DFT results

Within transition-state theory on ωB97M-V//r²SCAN+rVV10, the reaction O-Co(iPr-amd)* + H2O + H2O → O-Co(OH)* + HiPr-amd + H2O (co-reactant's ligand exchange; following O-H* + Co(iPr-amd)2 → O-Co(iPr-amd)* + HiPr-amd; the grafted Co is bonded to one O and one OH of the surface; iPr-amd = N,N'-diisopropylacetamidinato) on α-cristobalite SiO2(101) terminated by 4.9 non-geminal single silanol groups per nm² (lateral cell area of 1.63 nm²) (remark: r2SCAN+rVV10 missed its lab check on barriers; the products lie above the transition state; the reference surface isn't in its lowest form; the reference surface relaxed to a lower form) is found to have a common logarithm of the rate constant in s⁻¹ for the adsorbed reactant to cross the barrier at 100 °C of 8.7, a common logarithm of the rate constant in s⁻¹ for the adsorbed reactant to cross the barrier at 200 °C of 9.4, a common logarithm of the rate constant in s⁻¹ for the adsorbed reactant to cross the barrier at 300 °C of 9.8 and a common logarithm of the rate constant in s⁻¹ for the adsorbed reactant to cross the barrier at 400 °C of 10.1. A surface Ta atom (bonded to 9 Ta, and to O and N of the adsorbate; 0.2 Å above the adsorbate-free surface's top heavy atom) beside reacted NO (split into N (on Ta) and O (on Ta)) on Ta(110) (clean surface) (surface concentration Γ = 0.81 nm⁻²) was studied in PBEsol ΔSCF on r²SCAN+rVV10 geometries (remark: other products may be lower), where its Ta 4f7/2 binding energy (referenced to the Fermi level, calibrated to one measured line) equals 22.34 eV and its Ta 4f7/2 chemical shift referenced to the substrate's own Ta 4f7/2 line equals 0.77 eV. Within r²SCAN+rVV10 on rescaled PBEsol geometries, 15-atom triangular iridium adislands on the (111) face of iridium (Fm-3m) (one enclosed by square-microfacet (A) steps and the other by triangular-microfacet (B) steps, both one atom high on bulk lattice sites, without reconstruction, 6×6 slab supercell) (remark: not checked against measurements; includes the corners and the periodic images) is found to have an excess energy of the island bounded by A steps over that bounded by B steps of 1152 meV and an excess energy of the island bounded by A steps over that bounded by B steps, per atomic spacing of total edge length of 70.1 meV. Within r²SCAN+rVV10, Au(111) slab, initially bare, with Cl surface coverage of 4.6 atoms per square nanometre (A = 0.87 nm² per surface cell) is found to have a Bader charge averaged over added chlorine atoms that occupy fcc hollow sites and bind 3 Au each of -0.41 e and a mean Cl–Au bond distance for Cl adsorbed in an fcc hollow and coordinated to 3 Au of 2.647 Å. Within r2SCAN meta-GGA, a Ga atom (bonded to 5 O at 1.86 to 2.08 Å) in amorphous InGaZnO_x (In/Ga/Zn molar ratio 1/2/1) (pristine structure from quench run 5) (remark: such values missed their lab check; a learned potential made the glass) is found to have a nuclear quadrupole coupling constant C_Q of ⁷¹Ga of -15.8 MHz and a quadrupolar asymmetry parameter ηQ of 0.69. a single Na adatom on Si(100)-(2×1), with one H on each dimer atom was studied in r²SCAN+rVV10 (remark: may depend on the cell and k-mesh), where its d_min(adatom–H) at the lowest-energy adsorption site equals 2.70 Å, its height above the topmost atom of the clean surface at the most stable adsorption site equals -0.47 Å and its abs(ms) of the adatom from Hirshfeld partitioning, lowest-energy adsorption site equals 0.00 μB. the gas-phase protolysis MoHCp2I + HI → MoCp2I2 + H2 was studied in PW6B95-D3(BJ)//ωB97X-D3(BJ) (remark: the same calculation in ωB97M-V missed its lab check on transition metals' reaction enthalpies), where its enthalpy change of the reaction at 298 K equals -66.6 kJ mol⁻¹. An O atom (bonded to 1 In and 2 Ga; to 1 In and 3 Ga without the defect; 2.80 Å from the defect) at an O vacancy with one H 3.6 Å away (charge -1; as H on metal; the missing O was bonded to 1 In and 2 Ga; the metals nearest to the vacant site are In at 1.5 Å, Ga at 1.7 Å, In at 2.5 Å, Ga at 3.0 Å and Ga at 3.3 Å) in amorphous In-Ga oxide (In:Ga = 1:2) was studied in r2SCAN meta-GGA (remark: not checked against measurements; a learned potential made the glass; metals trap two of the electrons, and in HSE06 such forms are almost never as stable as charge +1; without the cell's charged background, about 0.2 eV higher per unit of positive charge; with the core hole its sign may differ), where its initial-state oxygen 1s core-electron binding energy minus its mean value in the film without defects equals -0.04 eV and its initial-state contribution to the O 1s binding energy shift, referenced to the same atom with no defect present equals 0.05 eV. Within HSE06 hybrid DFT, Fe substituting for Al in rhombohedral lanthanum aluminium oxide (R-3c) (most stable geometry for each charge state) (remark: rough, as the host's stress is far from linear; not checked against measurements) is found to have an Ω_rel for q = -1 with EF at the valence-band maximum of 11.0 Å^3 and a charge-state -1 relaxation volume, Fermi level pinned to the conduction band edge of 12.5 Å^3. Within r²SCAN+rVV10//rev-vdW-DF2, the reaction TiCpCl3* → TiCl3* + (Cp)* on Al-terminated γ-TiAl(110) precovered with 7.3 CH3 per nm² (lateral cell area: 1.37 nm²) (remark: the same calculation in rev-vdW-DF2 missed its lab check on clean surfaces' barriers; the surface itself rearranges; the energy of spin polarization is rev-vdW-DF2's; the layer rearranges into a lower form than its reference; the saddle has no imaginary mode on a rigid slab; the program warned about an electronic state; counts from the reactant's rearranged layer; a lower path may have been missed; DFT didn't follow the whole path; the slab's lower magnetic state isn't used) is found to have a forward activation barrier from the adsorbed reactant of 1.80 eV. Within HSE06 on r²SCAN geometries, cubic SrTiO3 (Pm-3m) with Ge/(Ge+Ti) = 12.5% (2.1×10²¹ cm⁻³) (neutral dopants arranged periodically, fixed undoped r2SCAN cell, without spin-orbit interaction) (remark: not checked against measurements) is found to have a number of free charge carriers in the host bands per impurity atom of 0.00, a computed Eg (undoped host) of 3.307 eV and a computed gap between occupied and unoccupied bands of the doped supercell at the sampled k-points of 3.352 eV. a single Co adatom on Au-substituted Cu(100) (Au in 1/4 of the top layer) was studied in r²SCAN+rVV10 (remark: the added element's arrangement is assumed), where its nearest-neighbour distance to Cu at the saddle point for the most facile hop equals 2.29 Å, its adatom z coordinate at the saddle point of the easiest hop, with the clean surface's topmost atom at z = 0 equals 1.77 Å, its atoms-in-molecules (AIM) charge at the saddle point of the minimum-barrier hop equals 0.28 e and its Hirshfeld spin moment (absolute value) of the diffusing adatom at the top of the lowest hopping barrier equals 2.20 μB. Within TASK, an S vacancy with added H near the interface of amorphous HfO2 on monolayer WS2 (1.5 Å into the monolayer WS2 from interface 1) (remark: one site in one model; one charge is only metastable; the same calculation in HSE06 missed its lab check) is found to have a trap energy above the valence band of 1L WS2, -2/-3 transition of 2.92 eV. Within rev-vdW-DF2, gaseous TlC4H9O, the monomer of Tl4(OtBu)4 (from the solid, SG P-43n, 8 formula units in the primitive cell) is found to have a μ of 2.59 D. Within r²SCAN+rVV10, Mg+Ge co-substituted AlN in the zinc blende structure (cation site fractions: Mg 4.17%, Ge 4.17%) (no applied stress, one SQS realization with cell contents Al44Mg2Ge2N48) is found to have a mean net Bader charge of Al of 2.49 e, a mean net Bader charge of Ge of 2.04 e, a mean net Bader charge of Mg of 1.69 e and a mean net Bader charge of N of -2.44 e. As-substituted γ-InSe (R3m, 3.12% As on the Se site, 5.3×10²⁰ cm⁻³) (bulk van der Waals crystal, ordered neutral dopants on the site next to 3 In in the layer's lower half along z, lattice fixed at undoped-host r2SCAN+rVV10 values, 3m site, without spin-orbit coupling) was studied in TASK on r²SCAN+rVV10 geometries (remark: not checked against measurements; another form is close in energy, and other methods may prefer it), where its E_VBM − EF of the pure host at equal hole concentration with a homogeneous compensating background charge equals 0.324 eV.